According to DD-PBE0 on HSE06 geometries, the Se-Zn pair (Se_Si–Zn_Si) in Si-I (charge +1, spin 1/2, about Cs symmetry, nucleus: Zn with 3 Si at 2.33 to 2.40 Å and 1 Se at 2.62 Å, part of the defect, 2.4 Å from the atom with the most spin) (remark: probably depends on the cell's size; the sign means little, as η is near 1) has a quadrupole coupling eQVzz/h of ⁶⁷Zn of -35.8 MHz.
According to DFT-HSE06, the Cd-Zn pair (Cd_Ga–Zn_Ga) in hexagonal GaN (charge 0, spin 1, about C1 symmetry, nucleus: Zn with 4 N at 2.00 to 2.02 Å, part of the defect, 2.02 Å from the atom with the most spin) has a quadrupole coupling eQVzz/h of ⁶⁷Zn of 19.6 MHz, a field-gradient asymmetry η of 0.55, a net spin on the atom (in its Voronoi cell) of 0.030 electrons, a net s spin on the atom (in its PAW sphere) of -0.009 electrons, a net p spin on the atom (in its PAW sphere) of 0.007 electrons and a net d spin on the atom (in its PAW sphere) of 0.038 electrons.